Relaxed structures from a DFT study of an extra N atom in amorphous Ru80P20

They can include metastable forms, forms that only their symmetry keeps from distorting, and reference structures, such as a clean host or a free molecule. Many lattices were held, and may come from another functional. Learned potentials proposed many of the starting structures, and made any amorphous part.

A cell of the glass with one added N atom (1 N, 20 P and 80 Ru atoms), relaxed in r2SCAN:
101
Lattice="11.1225 -0.0369 0.0317 -0.0376 11.103 0.1489 0.0328 0.1496 10.9255" pbc="T T T"
P 9.999 -0.023 0.297
Ru 3.498 1.1 0.51
Ru 3.663 6.125 0.534
Ru 6.447 6.804 0.477
P 0.806 2.032 0.625
Ru 8.064 4.536 0.552
Ru 1.023 6.218 0.649
Ru 9.157 6.859 0.568
P 3.418 9.926 0.65
Ru 5.321 4.264 0.869
Ru 2.438 3.7 0.953
Ru 10.578 3.798 1.199
Ru 1.102 10.915 1.221
Ru 6.337 0.58 1.437
Ru 8.835 1.93 1.386
Ru 10.825 8.52 1.451
Ru 7.89 9.053 1.464
P 6.768 2.769 1.742
Ru 5.182 9.104 1.899
Ru 2.912 7.817 2.177
P 7.659 6.916 2.415
P 3.77 4.749 2.631
N 1.06 6.123 2.617
Ru 10.249 6.041 2.733
Ru 1.827 1.704 2.828
Ru 4.406 1.963 2.817
Ru 9.905 10.802 2.759
Ru 5.225 6.672 2.882
Ru 3.112 10.465 2.913
Ru 8.676 3.968 3.029
P 7.616 10.563 3.163
Ru 1.157 4.246 3.294
P 0.884 9.876 3.311
Ru 10.422 2.2 3.429
Ru 5.985 3.954 3.56
Ru 9.36 8.4 3.677
Ru 7.639 1.621 3.823
Ru 0.903 7.691 3.878
Ru 5.356 10.953 4.002
Ru 6.789 8.614 4.068
Ru 4.264 8.599 4.274
Ru 3.09 6.296 4.376
Ru 7.966 6.027 4.482
Ru 3.445 3.651 4.688
Ru 0.26 0.229 4.821
Ru 3.172 0.938 4.966
Ru 10.206 4.44 5.111
P 10.12 6.783 5.115
Ru 8.739 10.472 5.268
Ru 5.46 2.051 5.351
Ru 1.068 2.547 5.478
P 1.566 4.872 5.517
Ru 2.088 9.501 5.464
Ru 7.721 3.622 5.599
P 5.471 4.621 5.711
Ru 5.482 6.87 5.721
Ru 9.551 1.862 5.833
Ru 10.74 8.96 6.011
P 7.166 0.675 6.077
Ru 5.97 9.668 6.271
Ru 1.56 7.045 6.404
Ru 8.122 8.027 6.437
P 3.792 10.59 6.839
Ru 3.549 5.213 6.959
Ru 3.365 2.558 7.077
Ru 7.487 5.631 7.141
Ru 1.581 0.534 7.162
Ru 3.757 8.33 7.231
Ru 10.136 6.257 7.322
Ru 5.732 3.47 7.64
Ru 9.438 3.796 7.611
P 0.063 2.201 7.663
Ru 0.9 4.427 7.669
Ru 5.393 0.847 7.804
Ru 9.908 11.115 7.868
Ru 7.876 1.727 7.995
P 9.715 8.769 7.982
Ru 1.37 9.021 8.046
Ru 6.198 7.723 8.111
Ru 7.431 10.136 8.292
P 4.551 6.357 8.763
Ru 2.329 6.728 9.041
Ru 8.457 6.949 9.111
Ru 3.164 10.597 9.123
P 4.035 1.885 9.297
Ru 1.758 2.334 9.383
Ru 3.886 4.253 9.518
Ru 6.433 5.141 9.473
Ru 10.963 7.499 9.542
P 8.201 3.513 9.552
Ru 0.564 10.898 9.61
Ru 10.133 2.106 9.834
Ru 10.248 5.043 9.813
P 1.504 4.73 9.921
Ru 4.382 8.304 10.086
Ru 6.105 2.433 10.156
P 6.905 8.913 10.21
Ru 9.341 9.368 10.163
Ru 7.959 0.519 10.268
Ru 5.514 10.72 10.356
Ru 1.804 8.834 10.616

A cell of the glass after its guest was taken out (20 P and 80 Ru atoms), relaxed in r2SCAN:
100
Lattice="11.1225 -0.0369 0.0317 -0.0376 11.103 0.1489 0.0328 0.1496 10.9255" pbc="T T T"
P 10.007 -0.02 0.324
Ru 3.474 1.075 0.452
Ru 6.504 6.8 0.478
Ru 9.327 6.834 0.497
P 0.823 1.988 0.603
Ru 8.092 4.545 0.581
Ru 3.531 6.195 0.556
P 3.403 9.902 0.656
Ru 0.857 6.114 0.793
Ru 2.396 3.698 0.913
Ru 5.273 4.349 0.912
Ru 1.103 10.895 1.247
Ru 10.602 3.775 1.274
Ru 6.335 0.583 1.436
Ru 8.795 1.918 1.39
Ru 7.969 9.01 1.475
Ru 10.879 8.46 1.578
P 6.708 2.784 1.711
Ru 5.201 9.092 1.872
Ru 2.821 7.823 2.216
P 7.742 6.848 2.373
P 3.636 4.835 2.626
Ru 4.374 1.98 2.78
Ru 10.226 6.012 2.764
Ru 9.898 10.781 2.784
Ru 1.762 1.754 2.887
Ru 5.209 6.671 2.864
Ru 3.111 10.49 2.917
Ru 8.643 3.938 3.037
Ru 1.196 4.557 3.139
P 7.61 10.542 3.148
Ru 10.38 2.15 3.406
P 0.9 9.852 3.353
Ru 5.98 3.961 3.559
Ru 9.364 8.37 3.739
Ru 7.672 1.596 3.845
Ru 0.915 7.655 3.919
Ru 6.787 8.589 4.047
Ru 5.367 10.978 3.986
Ru 4.274 8.623 4.266
Ru 3.075 6.351 4.406
Ru 7.946 6.028 4.477
Ru 3.4 3.671 4.646
Ru 0.262 0.231 4.839
Ru 3.165 0.968 4.945
Ru 10.213 4.402 5.051
P 10.174 6.739 5.09
Ru 5.451 2.07 5.324
Ru 8.723 10.457 5.296
P 1.518 4.882 5.428
Ru 1.067 2.546 5.478
Ru 2.105 9.518 5.489
Ru 7.709 3.628 5.607
P 5.449 4.62 5.704
Ru 5.532 6.877 5.717
Ru 9.538 1.869 5.832
Ru 10.757 8.97 6.02
P 7.138 0.669 6.079
Ru 5.98 9.659 6.254
Ru 1.539 7.045 6.421
Ru 8.136 8.02 6.429
P 3.797 10.584 6.823
Ru 3.556 5.216 6.958
Ru 3.366 2.569 7.059
Ru 1.599 0.557 7.166
Ru 7.481 5.62 7.153
Ru 3.766 8.315 7.219
Ru 10.108 6.222 7.275
Ru 5.726 3.47 7.643
Ru 9.435 3.776 7.614
Ru 0.917 4.469 7.631
P 0.075 2.223 7.678
Ru 5.389 0.831 7.794
Ru 9.943 11.119 7.862
Ru 7.873 1.703 8.006
P 9.737 8.775 7.991
Ru 1.387 9.036 8.046
Ru 6.201 7.732 8.095
Ru 7.459 10.107 8.309
P 4.578 6.343 8.754
Ru 2.351 6.721 9.017
Ru 8.468 6.974 9.082
Ru 3.19 10.571 9.113
P 4.043 1.901 9.27
Ru 1.768 2.38 9.376
Ru 10.992 7.437 9.448
Ru 3.901 4.274 9.547
Ru 6.454 5.14 9.498
P 8.201 3.502 9.563
Ru 0.603 10.919 9.624
Ru 10.231 5.014 9.833
Ru 10.146 2.092 9.858
P 1.481 4.772 9.913
Ru 4.39 8.293 10.078
Ru 6.098 2.467 10.18
Ru 9.424 9.367 10.185
Ru 7.961 0.489 10.283
P 6.931 8.932 10.251
Ru 5.513 10.723 10.35
Ru 1.795 8.799 10.617

A cell of the glass with one added N atom (1 N, 20 P and 80 Ru atoms), relaxed in r2SCAN:
101
Lattice="11.1225 -0.0369 0.0317 -0.0376 11.103 0.1489 0.0328 0.1496 10.9255" pbc="T T T"
Ru 3.478 1.086 0.45
Ru 3.501 6.158 0.534
Ru 6.511 6.805 0.499
Ru 9.236 6.836 0.521
P 9.974 11.058 0.464
P 0.804 1.967 0.583
Ru 8.079 4.533 0.579
Ru 0.795 5.943 0.746
P 3.45 9.923 0.657
Ru 2.383 3.653 0.916
Ru 5.281 4.384 0.92
Ru 1.113 10.891 1.235
Ru 10.572 3.718 1.271
Ru 6.319 0.582 1.43
Ru 8.768 1.883 1.41
Ru 10.773 8.551 1.494
Ru 7.923 9.062 1.458
P 6.688 2.789 1.711
N 1.236 7.536 1.772
Ru 5.264 9.127 1.899
Ru 3.072 7.868 2.25
P 7.758 6.898 2.41
P 3.598 4.854 2.61
Ru 4.365 1.987 2.781
Ru 10.181 5.95 2.801
Ru 9.916 10.746 2.771
Ru 1.74 1.733 2.897
Ru 5.323 6.666 2.94
Ru 3.163 10.512 2.911
Ru 8.629 3.919 3.049
P 7.621 10.589 3.148
Ru 1.176 4.451 3.152
Ru 10.349 2.127 3.424
P 0.951 9.999 3.406
Ru 5.975 3.968 3.558
Ru 9.348 8.361 3.704
Ru 0.931 7.742 3.783
Ru 7.62 1.616 3.858
Ru 5.374 10.992 4.02
Ru 6.814 8.65 4.078
Ru 4.318 8.626 4.32
Ru 3.109 6.332 4.391
Ru 7.953 6.005 4.497
Ru 3.409 3.665 4.647
Ru 0.233 0.241 4.902
Ru 3.162 0.973 4.948
Ru 10.205 4.406 5.066
P 10.221 6.754 5.062
Ru 5.438 2.082 5.343
Ru 8.718 10.45 5.289
P 1.527 4.892 5.417
Ru 1.069 2.555 5.474
Ru 2.098 9.519 5.494
Ru 7.689 3.62 5.629
P 5.442 4.623 5.701
Ru 5.54 6.875 5.738
Ru 9.53 1.876 5.846
Ru 10.75 8.936 6.005
P 7.149 0.687 6.078
Ru 5.993 9.674 6.279
Ru 1.526 7.051 6.369
Ru 8.122 8.037 6.438
P 3.793 10.585 6.821
Ru 3.553 5.223 6.947
Ru 3.358 2.576 7.06
Ru 1.603 0.556 7.17
Ru 7.487 5.628 7.158
Ru 3.766 8.309 7.208
Ru 10.121 6.242 7.268
Ru 5.723 3.477 7.642
Ru 9.428 3.792 7.611
Ru 0.902 4.443 7.606
P 0.054 2.204 7.668
Ru 5.382 0.835 7.793
Ru 9.936 11.102 7.847
Ru 7.873 1.714 8.005
P 9.762 8.746 7.988
Ru 1.381 9.012 8.043
Ru 6.209 7.732 8.12
Ru 7.456 10.129 8.305
P 4.573 6.338 8.747
Ru 2.348 6.709 9.002
Ru 8.469 6.958 9.084
Ru 3.188 10.556 9.105
P 4.056 1.901 9.275
Ru 1.771 2.353 9.368
Ru 3.913 4.256 9.548
Ru 6.455 5.152 9.503
Ru 10.985 7.448 9.486
P 8.199 3.503 9.56
Ru 0.593 10.898 9.614
Ru 10.134 2.082 9.841
P 1.512 4.712 9.847
Ru 10.226 5.01 9.818
Ru 4.395 8.279 10.088
Ru 6.112 2.494 10.199
P 6.916 8.927 10.236
Ru 9.375 9.373 10.159
Ru 7.955 0.499 10.291
Ru 5.511 10.731 10.341
Ru 1.831 8.82 10.612

A cell of the glass with one added N atom (1 N, 20 P and 80 Ru atoms), relaxed in r2SCAN:
101
Lattice="10.9664 0.1752 0.0706 0.176 11.0493 0.0151 0.0717 0.0145 11.1992" pbc="T T T"
Ru 3.008 9.817 0.035
Ru 10.639 6.406 0.126
Ru 7.808 5.554 0.233
Ru 8.015 10.514 0.232
Ru 5.167 5.869 0.409
N 10.025 2.499 0.645
Ru 10.258 0.571 0.67
P 2.315 7.753 0.926
Ru 5.453 10.616 1.144
Ru 6.84 3.325 1.492
P 3.211 0.64 1.571
Ru 2.895 3.293 1.555
Ru 8.715 7.672 1.691
Ru 9.406 3.998 1.895
Ru 4.467 8.311 1.853
Ru 0.895 5.061 2.037
P 6.358 7.025 1.979
Ru 0.594 2.156 2.097
Ru 0.39 7.834 2.119
Ru 1.264 10.485 2.225
Ru 3.216 5.91 2.315
Ru 7.511 0.924 2.417
Ru 9.605 9.986 2.362
Ru 4.997 1.804 2.623
Ru 7.01 9.367 2.722
Ru 5.021 4.374 2.828
P 9.82 6.061 2.944
Ru 7.543 5.513 3.139
P 9.006 2.374 3.414
Ru 2.461 1.25 3.65
Ru 2.533 8.004 3.728
Ru 4.621 10.327 3.709
Ru 2.838 3.789 4.129
Ru 10.968 3.893 4.146
Ru 4.957 6.886 4.069
Ru 6.842 2.994 4.177
P 6.272 0.479 4.27
Ru 10.699 1.074 4.28
Ru 0.186 9.254 4.348
Ru 0.462 6.484 4.418
Ru 8.882 7.925 4.426
P 2.368 10.181 4.46
Ru 8.54 10.501 4.604
P 7.007 6.764 5.041
Ru 4.514 1.936 5.199
Ru 4.991 4.454 5.431
Ru 6.355 9.007 5.353
Ru 3 6.25 5.561
Ru 9.092 2.807 5.685
P 1.363 4.68 5.73
Ru 3.728 8.912 5.918
Ru 7.643 4.839 6.088
Ru 0.707 2.305 6.168
P 10.103 7.072 6.298
Ru 7.041 1.135 6.389
Ru 1.26 10.64 6.397
Ru 1.231 8.04 6.629
Ru 9.68 9.351 6.617
Ru 10.274 4.804 6.744
Ru 3.05 3.536 6.838
Ru 5.344 6.677 6.793
P 2.765 1.238 6.926
Ru 9.727 0.885 7.016
Ru 4.879 11.068 6.983
Ru 7.905 7.385 7.14
P 7.534 10.036 7.066
Ru 5.285 2.515 7.768
P 6.216 4.624 7.751
P 3.335 7.309 7.896
Ru 1.707 5.647 7.998
Ru 7.942 2.662 8.144
Ru 5.78 8.893 8.15
Ru 2.884 9.555 8.352
Ru 1.106 0.941 8.611
Ru 10.503 2.996 8.633
Ru 10.284 7.261 8.638
Ru 11.084 9.849 8.62
Ru 8.504 5.126 8.738
Ru 4.149 5.151 8.721
Ru 6.511 0.429 9.023
Ru 3.7 0.94 9.145
Ru 8.422 9.325 9.11
Ru 6.413 6.537 9.237
Ru 2.322 3.291 9.341
P 10.917 5.129 9.31
Ru 9.144 0.754 9.475
Ru 1.528 7.841 9.924
Ru 6.325 3.991 10.062
Ru 4.144 7.65 10.088
P 5.098 9.984 10.085
P 8.678 7.407 10.372
P 1.039 10.435 10.474
Ru 8.798 3.285 10.581
P 4.061 3.957 10.759
Ru 2.473 5.626 11.001
Ru 1.906 1.384 11.119
P 7.241 1.625 11.067
Ru 4.973 1.919 11.063
Ru 0.421 3.614 11.071
Ru 6.59 8.354 11.133
Ru 10.288 9.037 11.114

A cell of the glass with one added N atom (1 N, 20 P and 80 Ru atoms), relaxed in r2SCAN:
101
Lattice="10.9664 0.1752 0.0706 0.176 11.0493 0.0151 0.0717 0.0145 11.1992" pbc="T T T"
Ru 10.63 6.394 0.139
Ru 10.44 1.27 0.194
Ru 7.798 5.525 0.216
Ru 7.913 10.571 0.194
Ru 5.16 5.83 0.418
P 2.312 7.711 0.927
Ru 5.467 10.555 1.183
N 9.072 0.449 1.294
Ru 6.887 3.282 1.503
P 3.257 0.521 1.621
Ru 2.943 3.36 1.567
Ru 8.703 7.648 1.714
Ru 9.454 4.054 1.82
Ru 4.45 8.27 1.862
Ru 0.905 5.039 2.02
P 6.352 6.98 2.001
Ru 1.117 10.719 1.969
Ru 0.642 2.303 2.12
Ru 0.393 7.846 2.143
Ru 3.221 5.91 2.326
Ru 9.591 9.96 2.378
Ru 7.509 0.936 2.454
Ru 5.013 1.766 2.661
Ru 5.036 4.347 2.838
Ru 6.987 9.322 2.794
P 9.832 6.062 2.959
Ru 7.55 5.464 3.156
P 9.034 2.453 3.341
Ru 2.443 1.21 3.617
Ru 2.547 7.989 3.79
Ru 4.57 10.257 3.753
Ru 2.823 3.799 4.121
Ru 4.973 6.861 4.076
Ru 6.846 2.978 4.172
Ru 10.932 3.935 4.162
P 6.247 0.388 4.275
Ru 10.704 1.111 4.253
Ru 0.21 9.337 4.314
Ru 0.473 6.496 4.428
Ru 8.913 7.914 4.464
P 2.348 10.18 4.508
Ru 8.593 10.485 4.658
P 7.037 6.761 5.04
Ru 4.48 1.929 5.184
Ru 4.987 4.441 5.436
Ru 6.378 8.992 5.384
Ru 9.089 2.805 5.646
Ru 3.004 6.226 5.569
P 1.335 4.683 5.739
Ru 3.76 8.878 5.961
Ru 7.656 4.828 6.081
Ru 0.678 2.303 6.193
Ru 7.009 1.116 6.349
P 10.118 7.04 6.327
Ru 1.242 10.667 6.453
Ru 1.245 8.046 6.613
Ru 9.704 9.324 6.655
Ru 3.031 3.524 6.795
Ru 10.263 4.773 6.793
Ru 5.354 6.686 6.771
Ru 9.675 0.869 6.97
P 2.724 1.248 6.988
Ru 4.843 11.066 6.958
P 7.542 10.033 7.099
Ru 7.905 7.372 7.165
Ru 5.273 2.518 7.707
P 6.245 4.612 7.76
P 3.343 7.315 7.908
Ru 1.705 5.669 7.995
Ru 7.939 2.65 8.075
Ru 5.772 8.886 8.148
Ru 2.856 9.555 8.364
Ru 10.494 2.998 8.699
Ru 4.157 5.144 8.674
Ru 10.264 7.249 8.663
Ru 11.091 9.818 8.659
Ru 1.071 0.901 8.761
Ru 8.493 5.09 8.792
Ru 6.427 0.422 8.961
Ru 3.687 0.959 9.128
Ru 8.416 9.307 9.132
Ru 6.384 6.525 9.211
Ru 2.295 3.303 9.257
Ru 9.088 0.73 9.373
P 10.956 5.127 9.351
Ru 1.523 7.849 9.944
Ru 6.301 3.953 10.06
Ru 4.14 7.62 10.105
P 5.168 9.941 10.125
P 8.7 7.414 10.43
Ru 8.824 3.253 10.622
P 1.039 10.443 10.602
P 4.033 3.893 10.663
P 7.183 1.702 10.873
Ru 2.47 5.56 10.979
Ru 2.1 1.467 11.147
Ru 0.415 3.554 11.116
Ru 6.593 8.286 11.15
Ru 10.317 9.04 11.14
Ru 4.934 1.914 11.178
Ru 3.115 9.815 11.224

A cell of the glass with one added N atom (1 N, 20 P and 80 Ru atoms), relaxed in r2SCAN:
101
Lattice="11.131 -0.2827 -0.0739 -0.2838 11.0892 -0.14 -0.073 -0.1386 11.0361" pbc="T T T"
Ru 5.292 10.495 -0.05
Ru 1.691 0.222 0.041
Ru 5.15 2.248 -0.021
Ru 10.244 0.559 0.161
Ru 2.274 4.908 0.23
Ru 10.829 5.717 0.166
Ru 2.221 7.808 0.306
Ru 10.824 8.708 0.346
Ru 6.991 6.56 0.451
P 3.189 9.95 0.519
Ru 4.918 7.953 0.828
Ru 7.662 0.729 0.916
Ru 9.364 2.804 1.129
Ru 5.204 4.809 1.12
Ru 7.196 9.114 1.238
Ru 0.887 2.869 1.603
Ru 3.685 1.034 1.728
P 3.477 6.309 1.665
Ru 7.668 4.596 1.854
Ru 9.027 6.861 1.864
P 0.648 0.546 2.146
P 1.067 5.172 2.162
Ru 1.679 9.704 2.181
Ru 5.984 2.509 2.305
Ru 9.317 10.602 2.295
Ru 0.48 7.473 2.429
Ru 3.476 3.671 2.717
Ru 5.426 10.901 2.66
Ru 10.137 4.454 2.938
Ru 6.429 7.166 2.885
P 7.949 0.948 3.143
Ru 3.84 8.397 3.109
P 9.898 8.548 3.163
Ru 10.37 1.847 3.594
Ru 2.056 1.611 3.691
Ru 5.92 4.684 3.732
Ru 2.434 6.172 3.762
Ru 7.496 9.453 3.793
Ru 7.999 3.071 3.998
N 4.795 9.731 4.087
Ru 4.526 1.759 4.16
Ru 1.179 3.836 4.239
Ru 8.432 5.787 4.247
Ru 0.195 10.618 4.217
Ru 3.044 10.616 4.399
Ru 1.511 8.47 4.642
P 3.791 4.486 4.833
Ru -0.12 6.486 4.8
Ru 4.776 6.734 4.954
Ru 6.909 0.616 5.12
P 7.253 7.642 5.149
Ru 9.469 -0.063 5.384
Ru 9.648 8.393 5.401
Ru 10.172 3.934 5.579
Ru 5.632 9.349 5.766
Ru 0.409 1.813 5.921
Ru 5.688 3.112 5.952
Ru 2.972 2.853 6.196
P 7.871 3.768 6.194
P 2.839 7.35 6.156
P 2.311 0.531 6.388
Ru 1.675 5.328 6.359
Ru 6.679 5.736 6.358
Ru 4.68 0.694 6.625
Ru 9.366 6.209 6.761
Ru 0.13 10.325 6.82
P 7.591 10.507 6.834
Ru 0.534 7.709 7
Ru 2.875 9.569 7.02
Ru 4.185 5.032 7.212
Ru 7.645 8.212 7.379
Ru 7.097 1.67 7.532
Ru 4.873 7.541 7.476
Ru 9.714 0.973 7.707
P 0.107 3.256 7.698
Ru 9.056 3.591 8.105
Ru 5.63 10.236 8.242
Ru 4.74 2.693 8.325
Ru -0.04 5.606 8.485
Ru 2.454 6.681 8.537
Ru 1.318 1.316 8.59
Ru 2.121 3.974 8.575
P 6.51 5.939 8.596
Ru 10.007 8.444 8.622
P 10.525 10.651 9.046
Ru 1.392 9.434 9.067
Ru 3.72 0.322 9.236
Ru 8.079 10.276 9.333
Ru 8.606 6.333 9.437
Ru 3.837 8.782 9.42
P 6.335 1.02 9.591
Ru 6.409 8.159 9.688
P 0.484 7.389 9.77
Ru 8.447 1.829 9.86
Ru 4.605 6.164 9.852
Ru 6.788 4.15 10.034
P 4.123 3.968 10.074
Ru -0.052 3.223 10.201
P 9.042 4.216 10.467
Ru 2.5 2.302 10.623
P 8.607 8.373 10.628

A cell of the glass with one added N atom (1 N, 20 P and 80 Ru atoms), relaxed in r2SCAN:
101
Lattice="11.131 -0.2827 -0.0739 -0.2838 11.0892 -0.14 -0.073 -0.1386 11.0361" pbc="T T T"
Ru 5.361 2.164 -0.058
Ru 1.648 0.335 0.086
Ru 10.1 0.601 0.145
Ru 5.256 10.454 0.14
Ru 2.392 4.865 0.169
Ru 10.933 5.699 0.212
Ru 2.167 7.759 0.236
Ru 10.835 8.768 0.33
P 3.062 9.961 0.339
Ru 7.006 6.56 0.512
Ru 4.887 7.914 0.842
N 7.996 2.589 1.04
Ru 9.869 3.111 0.967
Ru 5.185 4.877 1.12
Ru 7.502 0.69 1.243
Ru 7.168 9.07 1.287
Ru 1.296 2.732 1.498
P 3.392 6.365 1.68
Ru 3.773 1.039 1.754
Ru 7.669 4.408 1.76
Ru 9.023 6.801 1.907
P 0.994 5.004 2.076
P 0.616 0.532 2.17
Ru 1.73 9.701 2.151
Ru 9.344 10.549 2.277
Ru 5.905 2.561 2.377
Ru 0.502 7.46 2.416
Ru 3.513 3.614 2.699
Ru 6.356 7.234 2.937
Ru 5.285 10.701 2.899
Ru 10.06 4.492 3.078
Ru 3.897 8.437 3.216
P 9.952 8.501 3.176
P 8.14 0.968 3.415
Ru 10.351 1.888 3.495
Ru 2.023 1.573 3.739
Ru 5.927 4.756 3.734
Ru 2.345 6.088 3.705
Ru 7.469 9.471 3.784
Ru 7.919 3.149 4.116
Ru 4.502 1.716 4.185
Ru 1.121 3.836 4.215
Ru 0.23 10.467 4.235
Ru 8.385 5.853 4.295
Ru 3.101 10.54 4.368
Ru 1.613 8.418 4.639
P 3.79 4.439 4.804
Ru -0.155 6.543 4.817
Ru 4.641 6.676 4.935
Ru 6.866 0.508 5.208
P 7.185 7.741 5.187
Ru 5.216 9.402 5.226
Ru 9.492 -0.033 5.369
Ru 9.591 8.401 5.43
Ru 10.154 3.979 5.641
Ru 0.371 1.804 5.864
Ru 5.693 3.12 5.98
Ru 2.967 2.853 6.204
P 2.256 0.536 6.264
P 7.836 3.861 6.301
Ru 1.648 5.303 6.347
Ru 6.63 5.814 6.343
P 2.778 7.314 6.278
Ru 4.628 0.709 6.561
Ru 9.335 6.215 6.784
Ru 0.14 10.317 6.817
P 7.791 10.535 6.94
Ru 0.488 7.735 7.027
Ru 2.947 9.619 7.008
Ru 4.173 5.012 7.208
Ru 4.855 7.579 7.358
Ru 7.616 8.243 7.404
Ru 7.072 1.609 7.622
P 0.141 3.254 7.61
Ru 9.788 0.953 7.835
Ru 5.576 10.045 7.804
Ru 9.038 3.457 8.144
Ru 4.699 2.676 8.335
Ru 1.479 1.282 8.477
Ru 2.118 3.988 8.535
Ru -0.063 5.57 8.522
P 6.557 6.082 8.569
Ru 2.428 6.649 8.555
Ru 9.958 8.599 8.638
Ru 1.395 9.439 9.087
Ru 3.819 0.225 9.227
P 10.959 -0.377 9.287
Ru 3.876 8.729 9.436
Ru 7.914 10.427 9.404
P 6.178 0.663 9.489
Ru 8.629 6.478 9.496
P 0.384 7.441 9.685
Ru 4.639 6.18 9.809
Ru 6.4 8.193 9.761
Ru 0.156 3.1 10.047
Ru 6.818 4.289 9.993
Ru 8.136 1.974 10.132
P 4.288 3.976 10.102
P 9.17 4.347 10.246
Ru 2.702 2.296 10.454
P 8.597 8.561 10.646
